First-principles data

Compound & Space group & Theory & Strontium electric field gradient (V$_{zz}$) [×10²¹ V/m²] & EFG asymmetry parameter η at the Sr site & Absolute value of the nuclear quadrupole coupling constant of strontium [MHz] & Highest Sr NQR frequency [MHz] & Aluminum electric field gradient (V$_{zz}$) [×10²¹ V/m²] & EFG asymmetry parameter η at the Al site \\
\hline
AlMg$_{3}$Sr & P2$_{1}$/m & r²SCAN & 3.23 & 0.04 & 23.8 & 3.97 & -0.85 & 0.88 \\